Computed values

With PBEsol, we obtain for a sheet of MnPS3 (on the lattice of MnPSe3) a largest atomic spin magnetic moment of 4.040 μ_B.

Calculations on Li2NiV2O7 (No. 4) with r2SCAN yield a net magnetic moment μ of 0.17 μB/atom.

With rigid-ion Morse (force field), we obtain for Ba2ZrSnO6 (P4/mmm) a shear modulus (VRH average) of 99.10 GPa, a modulus of elasticity (Hill average) of 248.2 GPa, a Poisson's ratio (Voigt–Reuss–Hill average) of 0.252, a longitudinal sound velocity vl (polycrystalline) of 6.692 km s⁻¹, a transverse acoustic velocity vT in polycrystalline form of 3.851 km s⁻¹ and an elastic Debye temperature θD of 523.0 K.

With PBEsol, we obtain for Ba2CdWO6 (Fm-3m) (on the lattice of Ba2CoWO6) an average distance from each atom to its closest neighbor of 2.100 Å and an average nearest-neighbor distance at the 6-coordinate Cd site of 2.133 Å.